According to HSE06+D3(BJ), a neutral S monovacancy (site 6 of 7) in monoclinic Nb2Mo2S7Se (Pm, No. 6) (24-site supercell) has a near-Fermi-level density of states (DOS, window half-width ≈ 0.4 eV) of 0.302 states/eV per atom. At the DFT-r2SCAN level, a neutral Ga monovacancy (site 1 of 3) in tetragonal Ba2ZnIn3Ga4 (P-4m2, No. 115) (30-site supercell) shows a near-Fermi-level density of states (DOS, window half-width ≈ 0.4 eV) of 0.339 states/eV per atom. At the r²SCAN+SOC level, a neutral As monovacancy in rhombohedral Sc8SiAs3Te4 (R-3m, No. 166) (32-site supercell) shows a near-Fermi-level density of states (DOS, window half-width ≈ 0.4 eV) of 0.451 states/eV per atom. At the DFT-r2SCAN level, C-site P in tetragonal HfNb2CN2 (I4mm, No. 107) (site fraction 1/5) shows a near-Fermi-level density of states (DOS, window half-width ≈ 0.4 eV) of 0.270 states/eV per atom. According to DFT-PBEsol, Au3Cd5 (C2/c) has a near-Fermi-level density of states (DOS, window half-width ≈ 0.4 eV) of 0.213 states/eV per atom. According to DFT-r2SCAN, rhombohedral In3Bi3S8 (R-3m, No. 166) has a near-Fermi-level density of states (DOS, window half-width ≈ 0.4 eV) of 0.230 states/eV per atom. According to optB88-vdW, tetragonal BaSn2Ge2 (I4/mmm, No. 139) has a near-Fermi-level density of states (DOS, window half-width ≈ 0.4 eV) of 0.384 states/eV per atom. At the HISS level, Ru-site Gd in B2 RuAl (Pm-3m, No. 221) (12.5% Gd substitution) shows a near-Fermi-level density of states (DOS, window half-width ≈ 0.4 eV) of 0.272 states/eV per atom, a spin polarization P close to the Fermi level of 5.54 %, a total spin magnetic moment of the cell of 7.091 Bohr magnetons and a highest spin magnetic moment among all atomic sites of 7.187 Bohr magnetons. At the DFT-r2SCAN level, cubic Sc6Ga2N (Fm-3m, No. 225) shows a near-Fermi-level density of states (DOS, window half-width ≈ 0.4 eV) of 0.860 states/eV per atom. At the optB88-vdW level, orthorhombic Zr4IrPt7Ag4 (Immm, No. 71) (middle dopant–dopant configuration) shows a near-Fermi-level density of states (DOS, window half-width ≈ 0.4 eV) of 0.379 states/eV per atom. At the DFT-PBEsol level, a neutral S-on-Se antisite in Cd2SSe (Pmmn) (32-atom cell) shows a near-Fermi-level density of states (DOS, window half-width ≈ 0.4 eV) of 0.273 states/eV per atom. According to DFT-HSE06, LaPd8Cu4 (C2/m) has a near-Fermi-level density of states (DOS, window half-width ≈ 0.4 eV) of 0.321 states/eV per atom.